Calculated properties

When a neutral Li vacancy in LiCa2ReO6 (C2/m) (40-atom cell) is calculated with PBE0-1/3 (remark: doubtful: the k-mesh, or the interpolation on it, may be too coarse), the calculated largest eigenvalue gap in the neighborhood of the Fermi level is 3.443 eV and the calculated gap between the highest occupied and lowest unoccupied levels is 0.000 eV.